First-principles data

diamond cubic Si (Fd3̄m), Alᵢ, N↑ − N↓ equivalent to 1 μB at q = +2 and 0 μB at q = +1 by HSE06 hybrid DFT (remark: such energies were too low in their lab check) → vertical PL energy, conduction band electron captured by the defect at q = +2 0.93 eV, vertical photoionization energy for electron emission from charge state +1 0.95 eV, classical (Franck-Condon) emission energy for radiative hole capture at charge +1 0.19 eV, vertical photoionisation energy for hole release from charge state +2 0.21 eV
SiI₃CH₂CHCH₂* dissociation into CH₂CHCH₂* and SiI₃* on the Ni/Si-terminated NiSi(111) surface by RPBE//rev-vdW-DF2 (remark: not checked against measurements) → ΔE_r (each adsorbed species calculated separately) -1.12 eV
a single Ir adatom at an A step (with a square microfacet), with Sb in every second site of its edge, of Ir(111) by GGA-PBEsol (remark: the adatom is metastable, as it's lower once it enters or rearranges the surface; the added element's arrangement is assumed) → relative energy of the lower-edge step site (terrace = 0) -1.382 eV
low-cristobalite SiO₂(101) (single-silanol coverage: 4.9 nm⁻²), band of the C-C stretch of CH bonded to two C and Hf (mixed with the bend of CH bonded to two C and Hf; the 2nd highest in wavenumber of 3 such; 6 modes per cell) at the reacting site after the step O-H* + Hf(MeCp)2Me(OMe) → O-Hf(MeCp)2(OMe)* + CH4, in-plane cell area of 1.6 nm² by GGA-PBEsol (remark: not checked against measurements; the product may have lower forms) → surface-normal component of the infrared intensity per cell 5.8 km/mol
P-doped SiGe (F-43m, 3.7×10²⁰ cm⁻³, 1.56% of Ge sites substituted), ordered alloy, periodic dopants in charge state q = 0, undoped lattice parameters from r2SCAN, w/o SOC by TASK on r2SCAN geometries (remark: not checked against measurements) → band velocity renormalization v/v_undoped at the Fermi surface (corrected for Brillouin-zone folding) 0.96, band-unfolding weight on the Fermi surface 90 %, projection of the band onto P atoms at the Fermi surface 4.0 %, band weight on replaced host atom (undoped, at FS) 0.8 %
adsorbate layer of CH₃C on CoSi₂(111) with Si termination, in-plane cell area 1.12 nm² by rev-vdW-DF2 (remark: the surface itself rearranges; lies above a mixture of thinner and denser layers in rev-vdW-DF2) → work function of the adsorbate-covered surface at 2.7 per nm² 4.15 eV, average net Bader charge on each adsorbate at 2.7 nm^-2 -1.05 e, work function of the adsorbate-covered surface at 4.5 per nm² 3.99 eV, average net Bader charge on each adsorbate at 4.5 nm^-2 -1.33 e
HfBr₄ on W(110) precovered with 0.5 ML O in threefold hollow sites, (2×1) cell, non-dissociative adsorption, θ = 0.88 nm⁻² by r2SCAN+rVV10 (remark: not checked against measurements; partly dissociated, with a bond stretched by over 18%) → adsorption energy (negative if bound) -2.75 eV
CH₂N on β-Mo₂N(001) with both Mo and N atoms in the terminating layer by r2SCAN+rVV10//rev-vdW-DF2 (remark: the same calculation in rev-vdW-DF2 missed its lab check) → formation energy referenced to gas-phase CH₄, NH₃ and H₂ 0.51 eV
an extra Ir atom in organosilicate glass (SiCOH) with two methyl groups to three Si, charge +2, Fermi level at mid-gap, mean over cells' lowest sites by r2SCAN meta-GGA (remark: not checked against measurements; the glass is a bond-switching model) → insertion energy relative to bulk Ir 8.00 eV, insertion energy relative to an isolated Ir atom 0.89 eV
a-In–Ga–Zn–O with cation ratio In:Ga:Zn = 1:3:2, In atom (bonded to 5 O; 3.64 Å from the defect) at interstitial H (charge +1; as a hydroxyl; nearest metals Zn at 2.4 Å, Zn at 2.5 Å, In at 2.6 Å, Zn at 2.7 Å and Zn at 3.0 Å) by LAK on r2SCAN geometries (remark: such values missed their lab check, which had only other elements; a learned potential made the glass) → C_Q (e²qQ/h) of ¹¹⁵In -250 MHz
glassy InGaZnO₄, Zn atom (bonded to 4 O at 1.97 to 2.06 Å), melt-quench model no. 2, without defects by r2SCAN with semicore states (remark: such values missed their lab check; a learned potential made the glass) → C_Q (e²qQ/h) of ⁶⁷Zn -20.2 MHz
the gas-phase ion-pair formation e⁻ + Hf(MeCp)2Me(OMe) → Hf(MeCp)2Me⁺ + OCH3⁻ + e⁻ by B2GP-PLYP-D3(BJ)//ωB97X-D3(BJ) (remark: not checked against measurements) → thermochemical threshold E_th(0 K) 8.64 eV
tetragonal (P42/nmc) phase of ZrO₂ doped with Co on 9.38% of cation sites, with 4.69% of the O sites vacant for charge compensation, zero stress, one Zr₂₉Co₃O₆₁ special quasirandom structure (SQS) by r2SCAN+rVV10 (remark: not checked against measurements) → average high-frequency dielectric constant ε_∞ 5.06
amorphous oxide of In and Zn in the atomic ratio 1:5, Zn atom (neighbours O at 1.95, 1.98, 2.01 and 2.26 Å; nearest metal Zn at 2.83 Å; 2.08 Å from the defect) at an O vacancy (charge +1; the missing O was bonded to 2 In and 2 Zn; nearest metals In at 2.0 Å, Zn at 2.1 Å, In at 2.5 Å, Zn at 2.6 Å and Zn at 3.4 Å) by r2SCAN meta-GGA (remark: not checked against measurements; a learned potential made the glass; it may ionize in a larger cell; the isotropic part lacks core polarization; this form is never the stable one in HSE06) → A_iso(⁶⁷Zn) 15.1 MHz, ⁶⁷Zn hyperfine coupling A_xx (smallest-magnitude principal value) 13.6 MHz, ⁶⁷Zn HFC tensor principal value of intermediate magnitude 14.6 MHz, principal ⁶⁷Zn HFCC (largest in magnitude) 17.1 MHz
zinc-blende ZnS (F-43m), vacancy of S, in its lowest form at each charge by HSE06 hybrid DFT (remark: not checked against measurements) → lowest principal elastic dipole moment at charge 0 (positive sign: defect expands the lattice) -10.7 eV, median of the three elastic dipole tensor eigenvalues for the defect with charge 0 (positive when the crystal tends to expand) -10.7 eV, P_1 in the 0 charge state (elastic dipole principal values ordered P_1 ≥ P_2 ≥ P_3, positive for dilatation of the crystal) -4.4 eV
gaseous TiHCl2, name: dichlorohydridotitanium by CCSD(T)//ωB97X-D3(BJ) (remark: not checked against measurements) → IE_v 9.06 eV, VEA 1.48 eV, adiabatic electron affinity (AEA) 1.72 eV, negative-ion vertical detachment energy 2.13 eV